Simulation summary

CHC(C)NH2* → CHC(C)NH* + H* on Co/Si-terminated CoSi2(110)
functional: harmonic transition-state theory on optB88-vdW//rev-vdW-DF2
remark: the same calculation in rev-vdW-DF2 missed its lab check on barriers
log10 k_fwd (s⁻¹) at 200 °C: 4.4
log10 k_fwd (s⁻¹) at 300 °C: 5.7
log10 k_fwd (s⁻¹) at 400 °C: 6.7
log10 kb (s⁻¹ per site, unit coverages) at 300 °C: 2.1

Si3H8* → SiH3SiH2SiH2* + H* on Co/Si-terminated CoSi(100) with 1.9 Cp/nm² preadsorbed, slab area 1.56 × 10⁻¹⁴ cm² per cell
functional: harmonic transition-state theory on r²SCAN+rVV10//rev-vdW-DF2
remark: the same calculation in rev-vdW-DF2 missed its lab check on clean surfaces' barriers; an adsorbate has partly split; an adsorbed state may be short-lived; it may split as it lands; the slab's lower magnetic state isn't used
log10 k_fwd (s⁻¹) at 200 °C: 9.8
log10 k_fwd (s⁻¹) at 300 °C: 10.4
log10 k_fwd (s⁻¹) at 400 °C: 10.9

reaction HfCp(NH)* → Hf(NH)* + (Cp)* on Hf/N-terminated HfN(100)
functional: harmonic transition-state theory on r²SCAN+rVV10//rev-vdW-DF2
remark: the same calculation in rev-vdW-DF2 missed its lab check on barriers
log10 k_fwd (s⁻¹) at 200 °C: -4.7
log10 k_fwd (s⁻¹) at 300 °C: -1.5
log10 k_fwd (s⁻¹) at 400 °C: 0.6
log10 kb (s⁻¹ per site, unit coverages) at 300 °C: 6.8

the reaction CHCHCC(O)CH2CH2CC* → CCHCC(O)CH2CH2CC* + H* on Ir(100)
functional: harmonic transition-state theory on rev-vdW-DF2
remark: this method missed its lab check on barriers
log10 k_fwd (s⁻¹) at 200 °C: 2.3
log10 k_fwd (s⁻¹) at 300 °C: 4.3
log10 k_fwd (s⁻¹) at 400 °C: 5.7
log10 kb (s⁻¹ per site, unit coverages) at 300 °C: 6.0

CCCHCCF2* → CCCHCCF* + F* on Al/Cu-terminated θ-CuAl2(101)
functional: harmonic transition-state theory on optB88-vdW//rev-vdW-DF2
remark: the same calculation in rev-vdW-DF2 missed its lab check on barriers; the saddle has no imaginary mode on a rigid slab
log10 k_fwd (s⁻¹) at 200 °C: 6.3
log10 k_fwd (s⁻¹) at 300 °C: 7.4
log10 k_fwd (s⁻¹) at 400 °C: 8.1
log10 kb (s⁻¹ per site, unit coverages) at 300 °C: -6.8

carbon-depositing step CNH* → NH* + C* on aluminum-terminated Ni2Al3(10-11)
functional: harmonic transition-state theory on RPBE//rev-vdW-DF2
log10 k_fwd (s⁻¹) at 200 °C: 2.6
log10 k_fwd (s⁻¹) at 300 °C: 4.5
log10 k_fwd (s⁻¹) at 400 °C: 5.8
log10 kb (s⁻¹ per site, unit coverages) at 300 °C: -9.2

reaction SiH3CH3* → SiH2CH3* + H* on Si-terminated tetragonal MoSi2(112) precovered with 3.6 (Cp) per nm², slab area 1.65 × 10⁻¹⁴ cm² per cell
functional: harmonic transition-state theory on r²SCAN+rVV10//rev-vdW-DF2
remark: the same calculation in rev-vdW-DF2 missed its lab check on clean surfaces' barriers; the layer rearranges into a higher form than its reference, and a lower one may exist; the search may have missed a lower arrangement of the layer
log10 k_fwd (s⁻¹) at 200 °C: 0.6
log10 k_fwd (s⁻¹) at 300 °C: 2.5
log10 k_fwd (s⁻¹) at 400 °C: 3.8
log10 kb (s⁻¹ per site, unit coverages) at 300 °C: 1.9
log10 of the reactive sticking probability at 300 °C, assuming no blocking by the layer: -10.3

the reaction Ru(CH2CHCHCH2)(PhEt)* + O* → Ru(CH2CHCHCH)(PhEt)* + OH* on Ru(10-11), PhEt: ethylbenzene
functional: harmonic transition-state theory on optB88-vdW//rev-vdW-DF2
remark: the same calculation in rev-vdW-DF2 missed its lab check on barriers; an adsorbate's ring lies on the surface, and has nearly left its metal
lg(kf/s⁻¹) at 200 °C, site-normalised, unit coverages: -2.3
lg(kf/s⁻¹) at 300 °C, site-normalised, unit coverages: 0.5
lg(kf/s⁻¹) at 400 °C, site-normalised, unit coverages: 2.4

reaction Al(acac)I2* → Al(acac)I* + I* on Al-terminated NiAl(100), acac: acetylacetonate
functional: harmonic transition-state theory on r²SCAN+rVV10//rev-vdW-DF2
remark: the same calculation in rev-vdW-DF2 missed its lab check on barriers; the barrier may be too low, as DFT didn't follow the whole path
log10 k_fwd (s⁻¹) at 200 °C: 8.4
log10 k_fwd (s⁻¹) at 300 °C: 9.0
log10 k_fwd (s⁻¹) at 400 °C: 9.3
log10 kb (s⁻¹ per site, unit coverages) at 300 °C: 5.4
log10 of the reactive uptake coefficient per gas-surface collision at T = 300 °C: 0.0

Si3H8* dissociation to SiH3SiH2SiH2* + H* on the Ru/Si termination of CsCl-type RuSi(110), Si-precovered at 14.4 nm⁻², slab area 0.97 × 10⁻¹⁴ cm² per cell
functional: harmonic transition-state theory on RPBE//rev-vdW-DF2
remark: the reactant is unbound in this method, so this means little
log10 k_fwd (s⁻¹) at 200 °C: 4.5
log10 k_fwd (s⁻¹) at 300 °C: 5.9
log10 k_fwd (s⁻¹) at 400 °C: 6.8

elementary step CH3CH2OH* → CH3CH2O* + H* on CO-covered Mo(110) with 10.7 preadsorbed CO per nm², slab area 1.12 × 10⁻¹⁴ cm² per cell
functional: harmonic transition-state theory on optB88-vdW//rev-vdW-DF2
remark: the same calculation in rev-vdW-DF2 missed its lab check on clean surfaces' barriers
log10 k_fwd (s⁻¹) at 200 °C: 9.6
log10 k_fwd (s⁻¹) at 300 °C: 10.2
log10 k_fwd (s⁻¹) at 400 °C: 10.6
log10 kb (s⁻¹ per site, unit coverages) at 300 °C: 1.0

O–P bond cleavage in adsorbed PO on Rh(100), leaving O* and P*
functional: harmonic transition-state theory on rev-vdW-DF2
remark: this method missed its lab check on barriers
log10 k_fwd (s⁻¹) at 200 °C: -3.1
log10 k_fwd (s⁻¹) at 300 °C: -0.4
log10 k_fwd (s⁻¹) at 400 °C: 1.6
log10 kb (s⁻¹ per site, unit coverages) at 300 °C: -0.4

the reaction AlH3(N(CH3)3)* → AlH3* + N(CH3)3* on Al-terminated Al3Ta(110) precovered with 5.7 I per nm², 1.4 nm² cell
functional: harmonic transition-state theory on r²SCAN+rVV10//rev-vdW-DF2
remark: the same calculation in rev-vdW-DF2 missed its lab check on clean surfaces' barriers; the layer rearranges into a higher form than its reference, and a lower one may exist; an adsorbed state may be short-lived; the surface itself rearranges; only an estimate, as no saddle converged; may be too fast, as any rise to the separated fragments isn't counted
log10 k_fwd (s⁻¹) at 200 °C: 0.6
log10 k_fwd (s⁻¹) at 300 °C: 3.0
log10 k_fwd (s⁻¹) at 400 °C: 4.6

the reaction SiF2I2* → SiF2I* + I* on Si-terminated ZrSi2(021) (axes c < a < b)
functional: harmonic transition-state theory on optB88-vdW//rev-vdW-DF2
remark: the same calculation in rev-vdW-DF2 missed its lab check on barriers; the saddle has no imaginary mode on a rigid slab; the saddle is mainly another motion than the bond's breaking
log10 k_fwd (s⁻¹) at 200 °C: 11.9
log10 k_fwd (s⁻¹) at 300 °C: 12.0
log10 k_fwd (s⁻¹) at 400 °C: 12.0
log10 kb (s⁻¹ per site, unit coverages) at 300 °C: -2.5
log10 of the reactive uptake coefficient per gas-surface collision at T = 300 °C: -0.1

surface reaction Ni(CH2CHCH2)2* → Ni(CH2CHCH2)(CH2CCH2)* + H* on nickel-terminated δ-Ni2Si(100) (axes b < a < c) precovered with 5.7 chlorine atoms/nm², slab area 1.05 × 10⁻¹⁴ cm² per cell
functional: harmonic transition-state theory on optB88-vdW//rev-vdW-DF2
remark: the same calculation in rev-vdW-DF2 missed its lab check on clean surfaces' barriers; the layer rearranges into a higher form than its reference, and a lower one may exist; DFT didn't follow the whole path; may be too fast, as any rise to the separated fragments isn't counted
log10 k_fwd (s⁻¹) at 200 °C: 2.4
log10 k_fwd (s⁻¹) at 300 °C: 4.3
log10 k_fwd (s⁻¹) at 400 °C: 5.6
log10 of the reactive sticking probability at 300 °C, assuming no blocking by the layer: -0.4

the reaction AlH2(N(CH3)3)* → AlH(N(CH3)3)* + H* on Al/Ru-terminated RuAl(110)
functional: harmonic transition-state theory on rev-vdW-DF2
remark: this method missed its lab check on barriers
log10 k_fwd (s⁻¹) at 200 °C: 13.0
log10 k_fwd (s⁻¹) at 300 °C: 13.1
log10 k_fwd (s⁻¹) at 400 °C: 13.1
log10 kb (s⁻¹ per site, unit coverages) at 300 °C: 12.6

reaction Ni(CH3C(O)CHC(CH2)O)* → Ni* + CH3C(O)CHC(CH2)O* on Ni/Si-terminated NiSi(010) (axes b < a < c)
functional: harmonic transition-state theory on r²SCAN+rVV10//rev-vdW-DF2
remark: the same calculation in rev-vdW-DF2 missed its lab check on barriers
log10 k_fwd (s⁻¹) at 200 °C: 10.6
log10 k_fwd (s⁻¹) at 300 °C: 11.2
log10 k_fwd (s⁻¹) at 400 °C: 11.6
log10 kb (s⁻¹ per site, unit coverages) at 300 °C: 3.4

reaction SiBr* + H* → HBr* + Si* on Si/Ti-terminated C54-TiSi2(131) (axes a < b < c)
functional: harmonic transition-state theory on rev-vdW-DF2
remark: this method missed its lab check on barriers; a lower minimum lies just before the saddle; the saddle is mainly another motion than the bond's breaking
lg(kf/s⁻¹) at 200 °C, site-normalised, unit coverages: 10.0
lg(kf/s⁻¹) at 300 °C, site-normalised, unit coverages: 10.6
lg(kf/s⁻¹) at 400 °C, site-normalised, unit coverages: 11.1

CH3CH2OH* → CH3CHOH* + H* on Pt(111)
functional: harmonic transition-state theory on r²SCAN+rVV10//rev-vdW-DF2
remark: the same calculation in rev-vdW-DF2 missed its lab check on barriers
log10 k_fwd (s⁻¹) at 200 °C: 8.3
log10 k_fwd (s⁻¹) at 300 °C: 9.2
log10 k_fwd (s⁻¹) at 400 °C: 9.8
log10 kb (s⁻¹ per site, unit coverages) at 300 °C: 4.6
log10 of the reactive uptake coefficient per gas-surface collision at T = 300 °C: -0.2

reaction Al(dmap)Cl* → AlCl* + dmap* on Al/Cu-terminated η2-CuAl(001) (axes b < c < a), dmap: 1-dimethylamino-2-propoxide
functional: harmonic transition-state theory on r²SCAN+rVV10//rev-vdW-DF2
remark: the same calculation in rev-vdW-DF2 missed its lab check on barriers; DFT didn't follow the whole path
log10 k_fwd (s⁻¹) at 200 °C: -3.3
log10 k_fwd (s⁻¹) at 300 °C: -0.5
log10 k_fwd (s⁻¹) at 400 °C: 1.6
log10 kb (s⁻¹ per site, unit coverages) at 300 °C: 6.0

the reaction cyclo[CH(CH3)CH2N(CH3)2SiO]* → SiN(CH2CH(CH3)(O))(CH3)2* on Ni(111)
functional: harmonic transition-state theory on optB88-vdW//rev-vdW-DF2
remark: the same calculation in rev-vdW-DF2 missed its lab check on barriers
log10 k_fwd (s⁻¹) at 200 °C: -1.7
log10 k_fwd (s⁻¹) at 300 °C: 0.7
log10 k_fwd (s⁻¹) at 400 °C: 2.4
log10(k_rev/s⁻¹) at 300 °C: 10.3

loss of one Br atom from adsorbed SiBrI to the surface, forming SiI* and Br*, on Si-terminated Mo5Si3(110)
functional: harmonic transition-state theory on RPBE//rev-vdW-DF2
log10 k_fwd (s⁻¹) at 200 °C: 6.1
log10 k_fwd (s⁻¹) at 300 °C: 7.3
log10 k_fwd (s⁻¹) at 400 °C: 8.1
log10 kb (s⁻¹ per site, unit coverages) at 300 °C: 3.8

the reaction N(CH3)3* → CH3N(CH2)CH3* + H* on Al-terminated D023-ZrAl3(110)
functional: harmonic transition-state theory on optB88-vdW//rev-vdW-DF2
remark: the same calculation in rev-vdW-DF2 missed its lab check on barriers
log10 k_fwd (s⁻¹) at 200 °C: -1.6
log10 k_fwd (s⁻¹) at 300 °C: 0.9
log10 k_fwd (s⁻¹) at 400 °C: 2.7
log10 kb (s⁻¹ per site, unit coverages) at 300 °C: -1.5
log10 of the reactive uptake coefficient per gas-surface collision at T = 300 °C: -6.0

SiHCl3* dissociation to SiHCl2* + Cl* on the (10-12) face of Si-terminated TaSi2 carrying 7.9 CH3 per nm², slab area 1.53 × 10⁻¹⁴ cm² per cell
functional: harmonic transition-state theory on optB88-vdW//rev-vdW-DF2
remark: the same calculation in rev-vdW-DF2 missed its lab check on clean surfaces' barriers; the surface itself rearranges; the layer has a lower arrangement that the search missed; the barrier may be too high, as the path starts above the reactants' lowest state; the layer rearranges into a higher form than its reference, and a lower one may exist; the barrier may be too low, as DFT didn't follow the whole path
log10 k_fwd (s⁻¹) at 200 °C: -5.7
log10 k_fwd (s⁻¹) at 300 °C: -2.5
log10 k_fwd (s⁻¹) at 400 °C: -0.1